First-principles data

## rock-salt HfN (Fm-3m), (001) face, 9.0 Å film
DFT-PBEsol results
electronic DOS in a window of about ±0.2 eV centered on the Fermi energy: 0.441 states/eV per atom

## ZrN, (10-10) surface slab, about 8 Å thick
DFT-PBEsol results
electronic DOS in a window of about ±0.2 eV centered on the Fermi energy: 0.385 states/eV per atom

## InAlPSb (P3m1)
DFT-PBEsol results
electronic DOS in a window of about ±0.2 eV centered on the Fermi energy: 0.105 states/eV per atom
shear modulus (VRH average): 24.59 GPa
VRH-averaged elastic modulus E: 63.95 GPa
c11: 83.75 GPa
c12: 38.44 GPa
c13: 31.00 GPa

## FeCo2 (P-6m2), (11-20) face, 6.1 Å film
DFT-PBEsol results
electronic DOS in a window of about ±0.2 eV centered on the Fermi energy: 0.971 states/eV per atom
spin polarization near the Fermi level: -63.90 %
maximum local spin moment: 2.845 μ_B

## La3Y (P6_3/mmc)
DFT-PBEsol results
electronic DOS in a window of about ±0.2 eV centered on the Fermi energy: 1.817 states/eV per atom

## CsCl-type RuTi, (110) face, 10.8 Å film
DFT-PBE results
electronic DOS in a window of about ±0.2 eV centered on the Fermi energy: 0.667 states/eV per atom

## RhGe, (001) surface slab, about 10 Å thick, with Sb for the outermost Ge
PBEsol+SOC results
electronic DOS in a window of about ±0.2 eV centered on the Fermi energy: 0.509 states/eV per atom

## hcp Pd (P6_3/mmc), (10-10) face, 14.4 Å film
BLYP results
remark: doubtful
electronic DOS in a window of about ±0.2 eV centered on the Fermi energy: 1.931 states/eV per atom

## AuGa (Pnma), (100) face, 6.2 Å film
DFT (r2SCAN) results
electronic DOS in a window of about ±0.2 eV centered on the Fermi energy: 0.343 states/eV per atom

## TaNbRu2 (P4/mmm), (110) face, 6.5 Å film
DFT-PBE results
electronic DOS in a window of about ±0.2 eV centered on the Fermi energy: 0.847 states/eV per atom

## CrTaTe4 (Pmn2_1), atomically thin sheet, 2 layers
r2SCAN+rVV10 results
electronic DOS in a window of about ±0.2 eV centered on the Fermi energy: 0.189 states/eV per atom
spin polarization near the Fermi level: -31.74 %
maximum local spin moment: 3.100 μ_B

## NbNiAl2 (I-4m2), (100) surface, 7.5 Å film
DFT-PBEsol results
electronic DOS in a window of about ±0.2 eV centered on the Fermi energy: 0.894 states/eV per atom

## NbSSe (R3m), sheet, 3 layers
DFT-PBE results
electronic DOS in a window of about ±0.2 eV centered on the Fermi energy: 0.881 states/eV per atom

## NiAs-type CrTe
DFT-PBEsol results
electronic DOS in a window of about ±0.2 eV centered on the Fermi energy: 0.682 states/eV per atom
Fermi velocity averaged over the Fermi surface: 3.693 10⁵ m/s
spin polarization near the Fermi level: 38.67 %
maximum local spin moment: 3.376 μ_B
measured: ordered moment = 2.45 μB (NiAs type, for Cr)

## FeCo2Ni4 (R-3m), (11-20) face, 3.7 Å film
DFT-PBEsol results
electronic DOS in a window of about ±0.2 eV centered on the Fermi energy: 1.377 states/eV per atom
spin polarization near the Fermi level: -72.17 %
maximum local spin moment: 2.825 μ_B

## VMoNi4 (C2/m), (100) face, 8.4 Å film
DFT-PBE results
electronic DOS in a window of about ±0.2 eV centered on the Fermi energy: 1.000 states/eV per atom